{"compound": "tetragonal BC₂CaLa", "space_group": "#107", "method": "r2SCAN meta-GGA", "heat of formation [eV/atom]": -0.3}
{"compound": "tetragonal Ga₃GeMn₄", "space_group": "#139", "method": "r2SCAN meta-GGA", "ρ [g cm⁻³]": 7.35, "decomposition energy (negative if stable) [meV/atom]": 29, "cohesion energy [eV/atom]": 3.35, "total DOS at the Fermi energy [per eV per atom]": 0.36}
{"compound": "cubic Fe₄MnSb₄Ta₃", "space_group": "#215", "method": "r2SCAN meta-GGA", "heat of formation [eV/atom]": -0.1}
{"compound": "hexagonal B₂Cr", "space_group": "#194", "system": "(202̄3) facet, no spin", "method": "r2SCAN meta-GGA", "workfunction [eV]": 4.3, "lab value": "B2Cr (hexagonal, P6/mmm): work function = 3.4 eV"}
{"compound": "trigonal C₄MgSi₄", "space_group": "#164", "method": "r2SCAN+rVV10", "shear modulus μ [GPa]": 167, "Young's modulus (Y) [GPa]": 388}
{"compound": "monoclinic Cs₂O₄W", "space_group": "#12", "system": "temperature: 300", "method": "Boltzmann equation in PET-MAD, on a structure that the potential relaxed and DFT didn't", "average fractional linewidth Γ/ω at T = 300 K from the phonon BTE with an ML potential [%]": 17.31}
{"compound": "tetragonal Mn₃Ni₂Zn", "space_group": "#123", "system": "(110) facet", "method": "r2SCAN meta-GGA", "surface energy [J m⁻²]": 1.8}
{"compound": "rhombohedral Al₉Ga₆Ho₂Mg₃", "space_group": "#166", "method": "r2SCAN meta-GGA", "heat of formation [eV/atom]": -0.2}